Simulation summary

We ran HSE06 hybrid DFT on the (100) Fe2GdB2 surface [I4/mmm] (3.6 Å film) and found that its theoretical VBM–CBM gap is 0.00 eV. When neutral interstitial O in HfBi2SrO6 [R3] (30-atom cell) is calculated with DD-RSH-CAM, the theoretical widest band gap in the vicinity of the Fermi level is 4.596 eV and the theoretical energy of the lowest unoccupied state relative to the highest occupied state is 4.596 eV.